BN (P-6m2) | r²SCAN+rVV10 | isochoric specific heat at 298 K 0.781 J/(g K)
trigonal Tm2O2S (#164) | DFT-r2SCAN | isochoric specific heat at 298 K 0.260 J/(g K)
NbP4O12 (C2/c) | DFT-r2SCAN | isochoric specific heat at 298 K 0.642 J/(g K)
MgCrO4 (Cmcm) | DFT-r2SCAN | isochoric specific heat at 298 K 0.750 J/(g K)